Crystal  Case  Theory  Remark  Result
SiO₂(101) (α-cristobalite, OSiMe3: 2.4 nm⁻², OH: 2.4 nm⁻²)  C atom (in a molecule with no bond to the surface; bonded to H, 2 C and Zr; one of 5 alike) of intact adsorbed ZrCp(NMe2)3, adsorbed at an areal density of 0.61/nm²  r2SCAN ΔSCF on r2SCAN+rVV10 geometries  its lab check passed, but had no case like this; one of several forms of this termination  binding energy Eb of the carbon 1s level with respect to the vacuum level of the surface without adsorbates (calibrated to one measured line) 289.11 eV
β-Si₃N₄(101̄0) surface with 4.5 NH₂ and 4.5 NH groups per nm²  C atom (bonded to 3 H and In; C-In 2.21 Å; one of 2 alike) of intact adsorbed InMe3, adsorbed at an areal density of 0.76/nm²  HSE06 ΔSCF on r2SCAN+rVV10 geometries  its lab check passed, but had no case like this  binding energy Eb of the carbon 1s level with respect to the vacuum level of the surface without adsorbates (calibrated to one measured line) 287.67 eV
Ru(0001), with a quarter layer of O in hcp hollows (2×2)  C atom (bonded to 2 H, N and C; C-N 1.46 Å, C-C 1.53 Å; one of 3 alike) of intact adsorbed Hf(NEtMe)4, coverage 0.57 per nm²  RPBE ΔSCF on r2SCAN+rVV10 geometries  its lab check passed, but had no case like this; the hole is probably overscreened in this small cell; a charge-transfer final state, so the main line may lie higher  EB(C 1s) (EF = 0, calibrated to one experimental line) 286.12 eV
hydroxylated m-ZrO₂(1̄11) slab with 4.5 bridge-bonded OH per nm² of surface  C atom (bonded to H and 2 C; one of 4 alike) of intact adsorbed HfCp2Cl2, adsorbed at an areal density of 0.75/nm²  r2SCAN ΔSCF on r2SCAN+rVV10 geometries  its lab check passed, but had no case like this; partly dissociated, with a bond stretched by over 18%; at best metastable, as a reacted form is lower; a bond of the surface opens  binding energy Eb of the carbon 1s level with respect to the vacuum level of the surface without adsorbates (calibrated to one measured line) 288.23 eV